Calculated properties

With DFT-r2SCAN, we obtain for the (001) surface of ZrNbO4 in C2/m a surface formation energy of 0.85 J/m².

Calculations on the (201) surface of Y2Au2In in P4/mbm with DFT-r2SCAN yield a surface formation energy of 1.04 J/m².

Calculations on a ZnSnAsP(221) slab in Cc with r²SCAN+rVV10 yield a surface formation energy of 0.92 J/m².

With DFT-r2SCAN, we obtain for a CaCdO2(10-14) slab in R-3m a surface formation energy of 0.76 J/m².

Calculations on a Tl3TaO4(001) slab in Imm2 with DFT-r2SCAN yield a surface formation energy of 0.30 J/m².

With DFT-r2SCAN, we obtain for a Ge5Te6(0001) slab in R-3m a surface formation energy of 0.06 J/m².

With r²SCAN+rVV10, we obtain for the (103) surface of Ca2ScO3 in Immm a surface formation energy of 0.91 J/m².

With DFT-PBEsol, we obtain for the (01-12) surface of Sc2CoCuSn2 in P3m1 (no spin) a surface formation energy of 1.30 J/m².

With DFT-r2SCAN, we obtain for a Mn3Pd7(20-1) slab in C2/m a surface formation energy of 1.78 J/m².

Calculations on a Pr3GaSi3(001) slab in Imm2 with DFT-r2SCAN yield a surface formation energy of 0.82 J/m².

Calculations on a TaMo7(001) slab in Immm with DFT-r2SCAN yield a surface formation energy of 3.04 J/m².

Calculations on the (001) surface of Cu2MgGeSe4 in I-42m with DFT-r2SCAN yield a surface formation energy of 0.33 J/m².

With DFT-r2SCAN, we obtain for the (01-12) surface of Sc2V4O9 in P-3c1 a surface formation energy of 1.27 J/m².

Calculations on a Ba2LaSbO6(02-21) slab in R-3 with DFT-r2SCAN yield a surface formation energy of 1.26 J/m².

With DFT-r2SCAN, we obtain for the (101) surface of Rh2TaGa in I4/mmm a surface formation energy of 2.39 J/m².

With DFT-r2SCAN, we obtain for an ErYAl2O6(010) slab in Pmc21 a surface formation energy of 1.85 J/m².